First-principles data

Crystal  Case  Method  Remark  Result
(21-31) twin boundary in hcp Ru with Zr solute  one solute atom per 0.93 nm²  PBEsol  only its sign in r2SCAN was checked against measurements  Rice-Wang ΔW_sep per solute, most favorable free-surface site on either side of the fracture (< 0 embrittling) -0.87 eV
Ge at the Mo(110)/α-quartz SiO2(0001) coincidence interface with O-terminated SiO2  one solute atom per 1.19 nm², matched at 17:6 surface cells, rotated by 4.7°, SiO2 strained by -0.9% and -4.3%  r²SCAN  this method missed its lab check; an idealized interface, with no sites tried inside the SiO2; the partner has distorted; the conductor would break within itself first; the fracture surfaces are metastable; the bare oxygen-rich face may have a lower form  solute-induced change in the work of separation per solute atom in the Rice-Wang model, solute on the Mo side after fracture (negative = embrittling) -2.31 eV; change in work of separation per area for cleavage that leaves the solute on molybdenum -0.31 J m⁻²
Pd at the coincidence interface of Cu(111) with Ta-terminated rock-salt TaN(111)  one solute atom per 0.72 nm², matched at 13:9 surface cells, rotated by 13.9°, TaN strained by -2.3% and -2.3%  RPBE  the same calculation in r2SCAN missed its lab check; an idealized interface, with no sites tried inside the TaN; the partner has distorted; the conductor would break within itself first  solute-induced change in the work of separation per solute atom in the Rice-Wang model, solute on the Cu side after fracture (negative = embrittling) 0.00 eV
H at the Σ13 (510)[001] symmetric tilt grain boundary in bcc W  one solute atom per 0.77 nm²  PBEsol  only its sign in r2SCAN was checked against measurements  Rice-Wang ΔW_sep per solute, most favorable free-surface site on either side of the fracture (< 0 embrittling) -0.51 eV
P at the coincidence interface of Ir(111) with N-terminated WC-type TaN(0001)  one solute atom per 1.02 nm², matched at 16:13 surface cells, rotated by 13.9°, TaN strained by 2.7% and 2.7%  RPBE  the same calculation in r2SCAN missed its lab check; an idealized interface, with no sites tried inside the TaN; the fracture surfaces are metastable  ΔW_sep per solute atom (Rice-Wang), solute on the TaN fracture surface, negative for embrittlement 0.44 eV
substitutional W on the Al sublattice at the Al3Sc(111)/bilayer graphene coincidence interface  one solute atom per 0.87 nm², matched at 3:16 surface cells, rotated by 30°, graphene strained by 1.8% and 1.8%  rev-vdW-DF2  the same calculation in r2SCAN missed its lab check; an idealized interface, with no sites tried inside the graphene  ΔW_sep per solute atom (Rice-Wang), solute on the Al3Sc fracture surface, negative for embrittlement 0.02 eV
B interstitial at the metastable configuration of the coincidence-lattice interface between Al-terminated θ-CuAl2(001) and N-terminated WC-type TaN(0001)  one solute atom per 1.08 nm², matched at 3:15 surface cells, rotated by 15°, TaN strained by 0.1% and -3.7%  PBEsol  the same calculation in r2SCAN missed its lab check; an idealized interface, with no sites tried inside the TaN; the clean interface may be only metastable; a lower structure may exist; the fracture surfaces are metastable; the conductor would break within itself first  ΔW_sep per solute atom (Rice-Wang), solute on the CuAl2 fracture surface, negative for embrittlement -0.10 eV
Hf at the coincidence-type interphase boundary between (111)-oriented Cu and (0001)-oriented, Ta-terminated trigonal Ta2N  one solute atom per 0.72 nm², matched at 13:9 surface cells, rotated by 13.9°, Ta2N strained by -1.2% and -1.2%  PBEsol  the same calculation in r2SCAN missed its lab check; an idealized interface, with no sites tried inside the Ta2N; the conductor would break within itself first  ΔW_sep per solute atom (Rice-Wang), solute on the Ta2N fracture surface, negative for embrittlement 0.73 eV
Ru-for-Ti substitution at the (113) twin interface in TiSi2 with the C54 structure  one solute atom per 0.72 nm², with a the shortest axis and c the longest  RPBE  not checked against measurements; the fracture surfaces are metastable  Rice-Wang ΔW_sep per solute, most favorable free-surface site on either side of the fracture (< 0 embrittling) 0.21 eV
Y at the Σ13 (431)[-111] symmetric tilt grain boundary in bcc Mo  one solute atom per 1.01 nm²  PBEsol  only its sign in r2SCAN was checked against measurements  Rice-Wang ΔW_sep per solute, most favorable free-surface site on either side of the fracture (< 0 embrittling) -1.53 eV